Computed values

Compound & Functional & Remark & Electron injection barrier [eV] & Hole injection barrier [eV] \\
\hline
Mo(100) deposited on B(01-12) & r2SCAN+rVV10 with HSE06 band edges & this method failed a lab check: a barrier's change between two metals on one substrate & 1.26 & 0.79 \\
Fm-3m NbC(100) on P6/mmm Li3N(11-20) & r2SCAN+rVV10 with HSE06 band edges & this method failed a lab check: a barrier's change between two metals on one substrate & 0.14 & 1.87 \\